First-principles data

| formula | symmetry | method | result | expt. |
|---|---|---|---|---|
| Rh4Ir3Cu | C2/m, monoclinic | r²SCAN | colour CIELAB (L*) 91; colour CIELAB (a*) 0.00; colour CIELAB (b*) 2; colour CIELAB (C*) 2 | - |
| Sc2GaAs | Cmcm, orthorhombic | r²SCAN | colour CIELAB (L*) 74; colour CIELAB (a*) -1; colour CIELAB (b*) 3; colour CIELAB (C*) 3 | - |
| perovskite manganese metastannate | Pnma, orthorhombic | r²SCAN+U | gap slope with pressure 20.4 meV/GPa; calculated gap slope with log volume -3.70 eV; calculated least direct gap slope with log volume -4.67 eV; log moment slope with log volume 0.08; hydrostatic bulk modulus 181 GPa | bulk modulus = 196 GPa (perovskite, powder, isothermal, high-pressure phase, extrapolated to zero pressure, K' assumed 4, diamond anvil cell XRD) |
| Ti4PdIn5 | P4/mmm | r²SCAN | states at the Fermi level 0.54 per eV per atom | - |
| Na2Cu2B12O21 | C2/c, monoclinic | r²SCAN | nearest neighbours (B–O) 1.35 Å; nearest neighbours (Cu–O) 1.95 Å; nearest neighbours (Na–O) 2.34 Å | - |
| NdBi(PO4)2 | I-4m2, tetragonal | r²SCAN | nearest neighbours (P–O) 1.54 Å; nearest neighbours (Bi–O) 2.42 Å; nearest neighbours (Nd–O) 2.42 Å | - |
| ZnFe3O(PO4)3 | P21/m, monoclinic | r²SCAN+U | electron mass (along b) 4.2 m_e | - |
| SrLaAuSi3 | Fmmm, orthorhombic | r²SCAN | nearest neighbours (Si–Si) 2.34 Å; nearest neighbours (Au–Si) 2.46 Å; nearest neighbours (La–Si) 3.22 Å; nearest neighbours (Sr–Au) 3.31 Å | - |
| ScZr5 | Cm, monoclinic | r²SCAN | energy of formation 0.0 eV per atom | - |
| V3MnRu4 | R-3m | r²SCAN | net moment 0.0 μB per atom | - |
| Sc2Rh5SiB2 | P4/mbm, tetragonal | r²SCAN | states at the Fermi level per eV per atom of its element (Sc 3d) 0.16; states at the Fermi level per eV per atom of its element (Rh 4d) 0.21; states at the Fermi level per eV per atom of its element (Si 3p) 0.11; states at the Fermi level per eV per atom of its element (B 2p) 0.11 | - |
| K2MgMnCl6 | R-3m, rhombohedral | HSE06 | calculated least direct gap 5.29 eV | - |